Simulation summary

When Ba1 Mo1 S3 (Pm) is calculated with DFT-r2SCAN, the density is 3.98 g/cm³, the energy above competing phases is 86 meV/atom and the cohesive energy is 4.78 eV/atom.
We ran r2SCAN+rVV10 on Bi2SO5 (Pc) and found that its density is 7.96 g/cm³, its energy above competing phases is 13 meV/atom and its cohesive energy is 4.27 eV/atom.
We ran DFT-r2SCAN on Li3 Nb1 O3 (Pmn2₁) and found that its density is 4.20 g/cm³, its energy above competing phases is 52 meV/atom and its cohesive energy is 5.10 eV/atom.
We ran r2SCAN+rVV10 on Po1 Te3 Tl2 (P3̄m1) and found that its density is 8.05 g/cm³, its energy above competing phases is 1 meV/atom, its cohesive energy is 2.63 eV/atom and its states at Fermi level is 0.07 per eV per atom.